Calculated properties

The (10-10) surface plane of silver subfluoride (Ag<sub>2</sub>F) (P-3m1) (film thickness 5.1 Å) was studied in DFT-PBEsol, where its E<sub>vac</sub> − E<sub>F</sub> equals 6.0 eV. Cd6Te3SSe2 (Cm) was studied in DFT-r2SCAN, where its m<sub>h</sub>* (harmonic average over directions) equals 0.266 m_e and its mixing energy relative to Cd<sub>3</sub>S<sub>2</sub>Se and Cd<sub>3</sub>Te<sub>2</sub>Se in the Cm structure equals 6.865 meV/atom. A neutral Pb vacancy in a sheet of Sn3PbO4 (32-atom cell) was studied in DFT-PBEsol, where its thickness between the outermost atoms equals 2.798 Å, its average outward displacement of the defect's nearest neighbors equals 0.050 Å and its largest displacement of a host atom equals 1.101 Å. A neutral Sb antisite on the Ga site (SbGa) (site 1 of 2) in indium gallium antimonide InGa<sub>3</sub>Sb<sub>4</sub> (P-4m2) (32-atom supercell, elemental reference states) was studied in MACE-MPA-0 (machine-learned potential), where its E<sub>f</sub> equals 1.0 eV. A neutral Sc vacancy in ScTaInC (P-6m2) (32-atom cell) was studied in DFT-PBE, where its average DOS within approximately ±0.4 eV of the Fermi level equals 0.435 states/eV per atom. A substitutional Ba impurity at the Rb site (BaRb) in H2 Na1 O2 Rb1 (Pm) (on 1 of 6 sublattice sites) was studied in DFT-PBE, where its lattice parameter a equals 4.255 Å, its b-axis length equals 4.159 Å, its unit-cell parameter c equals 6.176 Å, its mean dopant–neighbour distance over the 15 closest atoms equals 3.084 Å and its relative variation of the volume per atom equals 0.832 %. The (100) surface of HfTi2 (C2/m) (21.2 Å film) was studied in DFT-r2SCAN (remark: doubtful: it includes the strain energy of another functional's geometry), where its surface energy equals 2.3 J m⁻². Within DFT-r2SCAN, the (010) surface of Ta2NbCN2 (Amm2) (13.7 Å film) is found to have a surface energy of 3.4 J m⁻². Within PBE0@PBE, sphalerite-type CdTe is found to have a computed maximum gap around the Fermi energy of 1.939 eV and a computed highest occupied to lowest unoccupied eigenvalue gap of 1.939 eV. Measurements on it find a band gap of 1.44 eV (β, 300 K). A substitutional Pt impurity at the Pd site (PtPd) in palladium nickel gallium arsenide PdNiGaAs (Pmn2<sub>1</sub>) (on 1 of 8 sublattice sites) was studied in DFT-PBEsol, where its substitution energy equals -0.1 eV. Within DFT (LDA), an ultrathin sheet of tungsten molybdenum selenide WMoSe<sub>4</sub> (Pmma) (1 monolayer) is found to have a VBM depth below vacuum of 5.5 eV. Within PBE+D3(BJ), a neutral Se monovacancy (v<sub>Se</sub>) in Mo1 S2 Se2 V1 (P-6m2) (24-site supercell) is found to have an average outward displacement of the defect's nearest neighbors of 0.211 Å and a largest displacement of a host atom of 0.475 Å.